According to r²SCAN ΔSCF on r²SCAN+rVV10 geometries, a Ru atom (bonded to 10 C) of intact adsorbed RuCp2 on clean (110) surface of RuAl (adsorbed at a surface density of 1.00 × 10¹⁴ per cm²) (remark: its lab check passed, but had no case like this; at best metastable, as a reacted form is lower; a charge-transfer final state, so the main line may lie higher; less sure for a transition metal in a compound) has a Ru 3d5/2 chemical shift referenced to the substrate's own Ru 3d5/2 line of 1.81 eV and a Ru 3d5/2 final-state shift vs. the substrate line of 1.03 eV.